AlC<sub>2</sub>Hf<sub>4</sub>P [P-6m2, no. 187] by AM05 => mean density of states in a window of roughly ±0.2 eV centred on E<sub>F</sub> 0.406 states/eV per atom
Cu<sub>2</sub>In<sub>2</sub>STe<sub>3</sub> [C2, no. 5] by PET-MAD-S 1.6 (machine-learned potential) => Debye temperature Θ<sub>D</sub> from the average sound velocity 207.2 K
Cl<sub>6</sub>CsRb<sub>2</sub>Tl [R3, no. 146] by HISS (remark: without LO-TO splitting) => highest phonon wavenumber at q = 0 (without LO–TO splitting) 264 cm^-1
P<sub>2</sub>TiW [P-3m1, no. 164] by r²SCAN => mean density of states in a window of roughly ±0.2 eV centred on E<sub>F</sub> 0.419 states/eV per atom, mean magnitude of the group velocity on the Fermi surface 3.350 10⁵ m/s, direction-averaged resistivity scaling figure of merit (ρ<sub>0λ</sub>) 18.39 10⁻¹⁶ Ω m², ρλ figure of merit for basal-plane transport 16.35 10⁻¹⁶ Ω m², ρλ product along [001] 24.46 10⁻¹⁶ Ω m²
AgMgNaSiTe<sub>4</sub> [I-4, no. 82] by PET-OMat-S (machine-learned potential) => volume per atom 34 Å^3/atom
Cu<sub>2</sub>Hf<sub>5</sub>Rh<sub>4</sub>Zr [I4/mmm, no. 139] by PET-MAD-S 1.6 (machine-learned potential) => ΔE<sub>f</sub> -0.6 eV atom⁻¹
AlInN<sub>3</sub>Sc [P3m1, no. 156], under biaxial strain of +2% in the (0001) plane by QSGW => calculated smallest direct gap 3.833 eV
TaWMo2P4 [Fmm2] by r²SCAN => resistivity ρ at 300 K 22 uOhm cm
NaHS [I4mm] by r²SCAN => volume per atom 19 Å^3/atom
CdInPSe [R3m, no. 160] by r2SCAN+D3(BJ)-ATM => conduction-band effective mass 0.08 m_e
Sr3CaS4 [Pm-3m] by PBEsol => m<sub>h</sub>* (harmonic average over directions) 0.490 m_e, Hill-averaged shear modulus G<sub>H</sub> 35.96 GPa, E<sub>Hill</sub> 88.59 GPa, second-order elastic constant C<sub>11</sub> 126.2 GPa, second-order elastic constant C<sub>12</sub> 19.45 GPa, second-order elastic constant C<sub>44</sub> 27.47 GPa
TaSi5Mo2Ru4 [I4/mmm] by HSE06 => calculated band gap 0.0 eV